Relaxed structures from a DFT study of GeH4 adsorbed on fluorinated rutile SnO2(110), with 4.7 terminal F and 4.7 bridging F per nm²

They can include metastable forms and reference structures, such as a clean host or a free molecule. Learned potentials proposed many of the starting structures, and made any amorphous part.

A slab (F24GeH4O84Sn48), relaxed in r2SCAN+rVV10 with the first 78 atoms held:
161
Lattice="11.7086 0 0 4.0184 10.9974 0 0 0 31" pbc="T T F"
F 2.622 1.834 5.001
F 5.241 3.667 5.001
F 7.865 5.499 5.001
F 10.487 7.33 5.001
F 13.108 9.16 5.001
F 4.019 10.996 5
F 7.162 0.92 5.77
F 9.783 2.751 5.77
F 12.404 4.586 5.769
F 3.317 6.419 5.77
F 5.939 8.251 5.77
F 8.559 10.085 5.769
Sn 11.705 0.003 6.897
Sn 2.618 1.837 6.897
Sn 5.239 3.67 6.898
Sn 7.86 5.502 6.898
Sn 10.481 7.336 6.897
Sn 13.102 9.168 6.897
O 9.626 0.186 7.003
O 4.697 1.655 7.011
O 12.247 2.019 7.004
O 7.318 3.487 7.01
O 3.159 3.853 7.006
O 9.939 5.321 7.011
O 5.781 5.686 7.006
O 12.559 7.154 7.012
O 8.402 7.519 7.005
O 3.473 8.987 7.01
O 11.023 9.352 7.005
O 6.094 10.82 7.011
Sn 5.851 0.004 7.1
Sn 8.472 1.837 7.101
Sn 11.093 3.67 7.098
Sn 13.714 5.503 7.1
Sn 4.627 7.336 7.1
Sn 7.248 9.169 7.099
O 7.161 0.921 8.353
O 9.782 2.755 8.352
O 12.402 4.587 8.352
O 3.316 6.42 8.352
O 5.937 8.254 8.352
O 8.558 10.087 8.352
O 11.704 0.006 8.982
O 2.617 1.838 8.983
O 5.239 3.671 8.984
O 7.86 5.503 8.984
O 10.481 7.336 8.983
O 13.102 9.17 8.983
Sn 1.308 0.92 10.277
Sn 3.929 2.753 10.277
Sn 6.55 4.586 10.278
Sn 9.171 6.419 10.278
Sn 11.792 8.252 10.277
Sn 14.413 10.085 10.277
O 9.217 0.771 10.363
Sn 7.162 0.921 10.416
O 5.106 1.071 10.364
O 11.839 2.604 10.364
Sn 9.783 2.753 10.415
O 7.727 2.903 10.363
O 2.751 4.437 10.364
Sn 12.404 4.586 10.414
O 10.348 4.736 10.364
O 5.373 6.27 10.362
Sn 3.317 6.42 10.415
O 12.969 6.569 10.362
O 7.994 8.103 10.363
Sn 5.938 8.252 10.415
O 3.882 8.402 10.363
O 10.614 9.936 10.362
Sn 8.559 10.085 10.415
O 6.503 10.235 10.362
O 11.706 0.004 11.594
O 2.618 1.837 11.595
O 5.239 3.671 11.595
O 7.86 5.504 11.595
O 10.482 7.336 11.595
O 13.102 9.169 11.594
O 7.161 0.923 12.454
O 9.782 2.755 12.454
O 12.403 4.588 12.453
O 3.317 6.421 12.453
O 5.937 8.253 12.453
O 8.558 10.087 12.453
Sn 11.705 0.005 13.631
Sn 2.618 1.838 13.632
Sn 5.239 3.671 13.632
Sn 7.86 5.504 13.632
Sn 10.482 7.338 13.634
Sn 13.101 9.169 13.634
O 9.649 0.154 13.684
O 4.674 1.689 13.686
O 12.271 1.987 13.683
O 7.295 3.521 13.686
O 3.183 3.82 13.684
O 9.916 5.355 13.688
O 5.804 5.653 13.683
O 12.538 7.187 13.684
O 8.426 7.486 13.684
O 3.449 9.02 13.688
O 11.046 9.32 13.681
O 6.071 10.853 13.685
Sn 5.851 0.005 13.77
Sn 8.472 1.838 13.772
Sn 11.093 3.671 13.771
Sn 13.714 5.504 13.77
Sn 4.627 7.337 13.772
Sn 7.248 9.169 13.77
O 7.162 0.919 15.066
O 9.784 2.751 15.065
O 12.405 4.587 15.065
O 3.317 6.419 15.065
O 5.94 8.251 15.065
O 8.56 10.084 15.064
O 11.704 0.01 15.693
O 2.616 1.84 15.695
O 5.237 3.674 15.695
O 7.856 5.507 15.693
O 10.483 7.344 15.697
O 13.095 9.171 15.697
Sn 1.307 0.923 16.947
Sn 3.927 2.756 16.947
Sn 6.548 4.588 16.949
Sn 9.17 6.419 16.941
Sn 14.414 10.087 16.941
O 9.238 0.739 17.046
O 5.082 1.106 17.035
O 11.862 2.573 17.045
O 7.703 2.938 17.038
O 2.773 4.407 17.045
O 10.323 4.767 17.033
O 5.395 6.238 17.046
O 12.946 6.605 17.043
O 8.018 8.074 17.048
Sn 11.79 8.255 16.963
O 3.861 8.436 17.035
O 6.478 10.269 17.036
O 10.634 9.905 17.055
Sn 8.556 10.089 17.147
Sn 7.16 0.924 17.153
Sn 9.782 2.754 17.151
Sn 12.402 4.589 17.151
Sn 3.316 6.422 17.151
Sn 5.938 8.253 17.151
F 11.706 0.004 18.274
F 2.619 1.837 18.277
F 5.238 3.67 18.278
F 7.861 5.504 18.275
F 10.48 7.311 18.274
F 13.122 9.169 18.276
F 9.779 2.758 19.049
F 12.396 4.593 19.049
F 3.316 6.426 19.049
F 5.939 8.26 19.049
F 8.532 10.119 19.048
F 7.147 0.943 19.051
H 11.219 9.229 20.064
H 9.266 7.972 20.94
Ge 10.355 8.971 21.295
H 9.75 10.281 21.758
H 11.249 8.382 22.377

A slab (F24GeH4O84Sn48), relaxed in r2SCAN+rVV10 with the first 78 atoms held:
161
Lattice="11.7086 0 0 4.0184 10.9974 0 0 0 31" pbc="T T F"
F 2.622 1.834 5.001
F 5.241 3.667 5.001
F 7.865 5.499 5.001
F 10.487 7.33 5.001
F 13.108 9.16 5.001
F 4.019 10.996 5
F 7.162 0.92 5.77
F 9.783 2.751 5.77
F 12.404 4.586 5.769
F 3.317 6.419 5.77
F 5.939 8.251 5.77
F 8.559 10.085 5.769
Sn 11.705 0.003 6.897
Sn 2.618 1.837 6.897
Sn 5.239 3.67 6.898
Sn 7.86 5.502 6.898
Sn 10.481 7.336 6.897
Sn 13.102 9.168 6.897
O 9.626 0.186 7.003
O 4.697 1.655 7.011
O 12.247 2.019 7.004
O 7.318 3.487 7.01
O 3.159 3.853 7.006
O 9.939 5.321 7.011
O 5.781 5.686 7.006
O 12.559 7.154 7.012
O 8.402 7.519 7.005
O 3.473 8.987 7.01
O 11.023 9.352 7.005
O 6.094 10.82 7.011
Sn 5.851 0.004 7.1
Sn 8.472 1.837 7.101
Sn 11.093 3.67 7.098
Sn 13.714 5.503 7.1
Sn 4.627 7.336 7.1
Sn 7.248 9.169 7.099
O 7.161 0.921 8.353
O 9.782 2.755 8.352
O 12.402 4.587 8.352
O 3.316 6.42 8.352
O 5.937 8.254 8.352
O 8.558 10.087 8.352
O 11.704 0.006 8.982
O 2.617 1.838 8.983
O 5.239 3.671 8.984
O 7.86 5.503 8.984
O 10.481 7.336 8.983
O 13.102 9.17 8.983
Sn 1.308 0.92 10.277
Sn 3.929 2.753 10.277
Sn 6.55 4.586 10.278
Sn 9.171 6.419 10.278
Sn 11.792 8.252 10.277
Sn 14.413 10.085 10.277
O 9.217 0.771 10.363
Sn 7.162 0.921 10.416
O 5.106 1.071 10.364
O 11.839 2.604 10.364
Sn 9.783 2.753 10.415
O 7.727 2.903 10.363
O 2.751 4.437 10.364
Sn 12.404 4.586 10.414
O 10.348 4.736 10.364
O 5.373 6.27 10.362
Sn 3.317 6.42 10.415
O 12.969 6.569 10.362
O 7.994 8.103 10.363
Sn 5.938 8.252 10.415
O 3.882 8.402 10.363
O 10.614 9.936 10.362
Sn 8.559 10.085 10.415
O 6.503 10.235 10.362
O 11.706 0.004 11.594
O 2.618 1.837 11.595
O 5.239 3.671 11.595
O 7.86 5.504 11.595
O 10.482 7.336 11.595
O 13.102 9.169 11.594
O 7.161 0.922 12.454
O 9.782 2.755 12.453
O 12.403 4.588 12.453
O 3.316 6.42 12.453
O 5.938 8.253 12.454
O 8.558 10.086 12.453
Sn 11.704 0.004 13.633
Sn 2.618 1.838 13.631
Sn 5.239 3.671 13.632
Sn 7.86 5.504 13.633
Sn 10.481 7.337 13.631
Sn 13.103 9.17 13.633
O 9.649 0.155 13.68
O 4.674 1.688 13.685
O 12.27 1.986 13.684
O 7.295 3.522 13.686
O 3.183 3.82 13.683
O 9.916 5.354 13.686
O 5.804 5.653 13.684
O 12.537 7.188 13.688
O 8.425 7.486 13.683
O 3.45 9.02 13.683
O 11.047 9.319 13.684
O 6.07 10.853 13.688
Sn 5.851 0.005 13.77
Sn 8.473 1.838 13.77
Sn 11.093 3.67 13.771
Sn 13.714 5.504 13.771
Sn 4.627 7.337 13.771
Sn 7.248 9.169 13.772
O 7.163 0.92 15.064
O 9.784 2.752 15.066
O 12.405 4.584 15.064
O 3.317 6.42 15.065
O 5.938 8.252 15.066
O 8.562 10.083 15.065
O 11.698 0.006 15.697
O 2.617 1.842 15.693
O 5.238 3.673 15.695
O 7.858 5.507 15.695
O 10.477 7.339 15.693
O 13.104 9.177 15.697
Sn 1.308 0.922 16.941
Sn 3.928 2.756 16.947
Sn 6.548 4.589 16.947
Sn 9.17 6.421 16.948
Sn 11.791 8.252 16.941
O 5.081 1.104 17.036
O 11.86 2.572 17.046
O 7.703 2.938 17.035
O 2.775 4.405 17.045
O 10.325 4.771 17.038
O 5.394 6.239 17.045
O 12.945 6.6 17.033
O 8.017 8.071 17.046
O 3.858 8.437 17.043
O 10.64 9.907 17.048
Sn 14.412 10.088 16.963
O 6.483 10.269 17.035
O 9.237 0.74 17.055
Sn 7.159 0.925 17.147
Sn 9.781 2.757 17.152
Sn 12.404 4.587 17.15
Sn 3.314 6.422 17.151
Sn 5.937 8.255 17.151
Sn 8.559 10.086 17.151
F 0.016 0.004 18.276
F 2.618 1.837 18.274
F 5.24 3.67 18.277
F 7.86 5.502 18.278
F 10.482 7.337 18.275
F 13.102 9.144 18.273
F 7.136 0.954 19.047
F 12.401 4.59 19.048
F 3.309 6.426 19.049
F 5.938 8.259 19.049
F 8.56 10.093 19.049
F 9.768 2.776 19.051
H 9.824 0.066 20.063
H 11.89 9.807 20.943
Ge 12.978 10.81 21.295
H 8.352 1.123 21.751
H 13.871 10.226 22.38

A slab (F24GeH4O84Sn48), relaxed in r2SCAN+rVV10 with the first 78 atoms held:
161
Lattice="11.7086 0 0 4.0184 10.9974 0 0 0 31" pbc="T T F"
F 2.622 1.834 5.001
F 5.241 3.667 5.001
F 7.865 5.499 5.001
F 10.487 7.33 5.001
F 13.108 9.16 5.001
F 4.019 10.996 5
F 7.162 0.92 5.77
F 9.783 2.751 5.77
F 12.404 4.586 5.769
F 3.317 6.419 5.77
F 5.939 8.251 5.77
F 8.559 10.085 5.769
Sn 11.705 0.003 6.897
Sn 2.618 1.837 6.897
Sn 5.239 3.67 6.898
Sn 7.86 5.502 6.898
Sn 10.481 7.336 6.897
Sn 13.102 9.168 6.897
O 9.626 0.186 7.003
O 4.697 1.655 7.011
O 12.247 2.019 7.004
O 7.318 3.487 7.01
O 3.159 3.853 7.006
O 9.939 5.321 7.011
O 5.781 5.686 7.006
O 12.559 7.154 7.012
O 8.402 7.519 7.005
O 3.473 8.987 7.01
O 11.023 9.352 7.005
O 6.094 10.82 7.011
Sn 5.851 0.004 7.1
Sn 8.472 1.837 7.101
Sn 11.093 3.67 7.098
Sn 13.714 5.503 7.1
Sn 4.627 7.336 7.1
Sn 7.248 9.169 7.099
O 7.161 0.921 8.353
O 9.782 2.755 8.352
O 12.402 4.587 8.352
O 3.316 6.42 8.352
O 5.937 8.254 8.352
O 8.558 10.087 8.352
O 11.704 0.006 8.982
O 2.617 1.838 8.983
O 5.239 3.671 8.984
O 7.86 5.503 8.984
O 10.481 7.336 8.983
O 13.102 9.17 8.983
Sn 1.308 0.92 10.277
Sn 3.929 2.753 10.277
Sn 6.55 4.586 10.278
Sn 9.171 6.419 10.278
Sn 11.792 8.252 10.277
Sn 14.413 10.085 10.277
O 9.217 0.771 10.363
Sn 7.162 0.921 10.416
O 5.106 1.071 10.364
O 11.839 2.604 10.364
Sn 9.783 2.753 10.415
O 7.727 2.903 10.363
O 2.751 4.437 10.364
Sn 12.404 4.586 10.414
O 10.348 4.736 10.364
O 5.373 6.27 10.362
Sn 3.317 6.42 10.415
O 12.969 6.569 10.362
O 7.994 8.103 10.363
Sn 5.938 8.252 10.415
O 3.882 8.402 10.363
O 10.614 9.936 10.362
Sn 8.559 10.085 10.415
O 6.503 10.235 10.362
O 11.706 0.004 11.594
O 2.618 1.837 11.595
O 5.239 3.671 11.595
O 7.86 5.504 11.595
O 10.482 7.336 11.595
O 13.102 9.169 11.594
O 7.163 0.92 12.454
O 9.783 2.752 12.454
O 12.405 4.586 12.453
O 3.318 6.419 12.453
O 5.939 8.251 12.453
O 8.56 10.084 12.453
Sn 11.707 0.004 13.633
Sn 2.618 1.836 13.634
Sn 5.24 3.67 13.631
Sn 7.861 5.502 13.633
Sn 10.482 7.335 13.632
Sn 13.103 9.168 13.631
O 9.65 0.153 13.688
O 4.674 1.687 13.684
O 12.271 1.986 13.684
O 7.296 3.52 13.682
O 3.184 3.818 13.688
O 9.917 5.353 13.684
O 5.805 5.652 13.686
O 12.538 7.186 13.683
O 8.426 7.485 13.686
O 3.451 9.02 13.684
O 11.047 9.318 13.685
O 6.072 10.851 13.681
Sn 5.852 0.004 13.77
Sn 8.473 1.837 13.772
Sn 11.094 3.67 13.77
Sn 13.715 5.502 13.771
Sn 4.628 7.336 13.771
Sn 7.249 9.168 13.77
O 7.159 0.923 15.065
O 9.783 2.755 15.065
O 12.403 4.587 15.065
O 3.316 6.422 15.065
O 5.937 8.255 15.066
O 8.558 10.086 15.064
O 0.005 0.002 15.697
O 2.618 1.829 15.697
O 5.245 3.666 15.693
O 7.863 5.499 15.695
O 10.484 7.333 15.695
O 13.105 9.164 15.693
Sn 3.93 2.754 16.941
Sn 6.551 4.585 16.949
Sn 9.173 6.417 16.947
Sn 11.793 8.25 16.947
Sn 14.413 10.084 16.941
O 9.239 0.737 17.035
Sn 1.309 0.918 16.963
O 5.081 1.099 17.049
O 11.863 2.569 17.043
O 7.705 2.935 17.046
O 2.777 4.406 17.033
O 10.327 4.767 17.046
O 5.397 6.235 17.038
O 12.947 6.6 17.045
O 8.018 8.067 17.035
O 3.862 8.434 17.046
O 10.641 9.901 17.035
Sn 8.563 10.081 17.147
O 6.484 10.266 17.055
Sn 7.162 0.92 17.151
Sn 9.784 2.751 17.151
Sn 12.407 4.584 17.151
Sn 3.318 6.419 17.151
Sn 5.94 8.249 17.152
F 11.688 0.004 18.276
F 2.619 1.862 18.273
F 5.239 3.669 18.275
F 7.862 5.503 18.278
F 10.481 7.336 18.277
F 13.103 9.169 18.274
F 7.161 0.913 19.049
F 9.784 2.747 19.049
F 12.412 4.58 19.049
F 3.321 6.415 19.048
F 8.587 10.05 19.047
F 5.953 8.231 19.051
H 5.905 10.945 20.069
H 3.844 1.216 20.922
Ge 2.759 0.218 21.293
H 7.388 9.911 21.764
H 1.871 0.816 22.375

A slab (F24GeH4O84Sn48), relaxed in r2SCAN+rVV10 with the first 78 atoms held:
161
Lattice="11.7086 0 0 4.0184 10.9974 0 0 0 31" pbc="T T F"
F 2.622 1.834 5.001
F 5.241 3.667 5.001
F 7.865 5.499 5.001
F 10.487 7.33 5.001
F 13.108 9.16 5.001
F 4.019 10.996 5
F 7.162 0.92 5.77
F 9.783 2.751 5.77
F 12.404 4.586 5.769
F 3.317 6.419 5.77
F 5.939 8.251 5.77
F 8.559 10.085 5.769
Sn 11.705 0.003 6.897
Sn 2.618 1.837 6.897
Sn 5.239 3.67 6.898
Sn 7.86 5.502 6.898
Sn 10.481 7.336 6.897
Sn 13.102 9.168 6.897
O 9.626 0.186 7.003
O 4.697 1.655 7.011
O 12.247 2.019 7.004
O 7.318 3.487 7.01
O 3.159 3.853 7.006
O 9.939 5.321 7.011
O 5.781 5.686 7.006
O 12.559 7.154 7.012
O 8.402 7.519 7.005
O 3.473 8.987 7.01
O 11.023 9.352 7.005
O 6.094 10.82 7.011
Sn 5.851 0.004 7.1
Sn 8.472 1.837 7.101
Sn 11.093 3.67 7.098
Sn 13.714 5.503 7.1
Sn 4.627 7.336 7.1
Sn 7.248 9.169 7.099
O 7.161 0.921 8.353
O 9.782 2.755 8.352
O 12.402 4.587 8.352
O 3.316 6.42 8.352
O 5.937 8.254 8.352
O 8.558 10.087 8.352
O 11.704 0.006 8.982
O 2.617 1.838 8.983
O 5.239 3.671 8.984
O 7.86 5.503 8.984
O 10.481 7.336 8.983
O 13.102 9.17 8.983
Sn 1.308 0.92 10.277
Sn 3.929 2.753 10.277
Sn 6.55 4.586 10.278
Sn 9.171 6.419 10.278
Sn 11.792 8.252 10.277
Sn 14.413 10.085 10.277
O 9.217 0.771 10.363
Sn 7.162 0.921 10.416
O 5.106 1.071 10.364
O 11.839 2.604 10.364
Sn 9.783 2.753 10.415
O 7.727 2.903 10.363
O 2.751 4.437 10.364
Sn 12.404 4.586 10.414
O 10.348 4.736 10.364
O 5.373 6.27 10.362
Sn 3.317 6.42 10.415
O 12.969 6.569 10.362
O 7.994 8.103 10.363
Sn 5.938 8.252 10.415
O 3.882 8.402 10.363
O 10.614 9.936 10.362
Sn 8.559 10.085 10.415
O 6.503 10.235 10.362
O 11.706 0.004 11.594
O 2.618 1.837 11.595
O 5.239 3.671 11.595
O 7.86 5.504 11.595
O 10.482 7.336 11.595
O 13.102 9.169 11.594
O 7.145 0.909 12.447
O 9.8 2.766 12.447
O 12.42 4.599 12.469
O 3.316 6.422 12.475
O 5.936 8.254 12.475
O 8.541 10.074 12.469
Sn 11.707 0.006 13.629
Sn 2.619 1.838 13.636
Sn 5.238 3.671 13.633
Sn 7.859 5.505 13.633
Sn 10.48 7.335 13.636
Sn 13.101 9.169 13.629
O 9.646 0.159 13.708
O 4.676 1.685 13.726
Sn 8.473 1.839 13.69
O 12.27 1.991 13.723
O 7.299 3.516 13.708
O 3.185 3.819 13.743
O 9.918 5.351 13.727
O 5.807 5.649 13.744
O 12.536 7.189 13.745
O 8.425 7.484 13.742
O 3.446 9.026 13.749
O 11.043 9.32 13.723
O 6.069 10.855 13.745
Sn 11.113 3.684 13.753
Sn 13.72 5.508 13.8
Sn 4.627 7.337 13.788
Sn 7.242 9.165 13.801
Sn 9.85 10.988 13.75
O 7.18 0.928 15.038
O 9.77 2.738 15.043
O 12.389 4.577 15.125
O 3.317 6.421 15.115
O 5.936 8.253 15.115
O 8.573 10.096 15.123
O 11.673 0.055 15.736
O 2.618 1.842 15.742
O 5.272 3.63 15.738
O 7.886 5.461 15.739
O 10.477 7.336 15.742
O 13.067 9.218 15.735
Sn 1.312 0.918 16.985
Sn 7.149 0.924 17.035
Sn 3.924 2.766 16.986
Sn 9.785 2.762 17.044
Sn 6.539 4.603 16.981
Sn 9.162 6.426 16.988
Sn 11.793 8.248 16.983
Sn 14.424 10.069 16.958
O 2.769 4.409 17.128
O 5.391 6.243 17.113
O 12.943 6.602 17.125
O 8.015 8.078 17.13
O 3.861 8.434 17.102
O 6.484 10.271 17.131
O 5.12 1.117 17.194
O 11.818 2.559 17.197
O 7.72 2.915 17.229
Sn 12.408 4.593 17.208
O 10.297 4.737 17.2
Sn 3.317 6.423 17.194
Sn 5.935 8.252 17.194
O 10.665 9.941 17.191
Sn 8.553 10.083 17.207
O 9.223 0.758 17.274
F 2.617 1.841 18.342
F 5.25 3.672 18.348
F 7.853 5.494 18.349
F 10.479 7.342 18.342
F 11.682 0.005 18.352
F 13.112 9.187 18.351
F 12.346 4.545 19.126
F 3.302 6.438 19.106
F 5.93 8.271 19.107
F 8.641 10.123 19.127
F 7.342 1.037 19.324
F 9.61 2.554 19.366
H 9.667 0.017 20.147
Ge 8.822 1.252 20.273
H 10.764 9.719 20.596
H 11.375 9.444 20.924
H 8.356 1.902 21.548
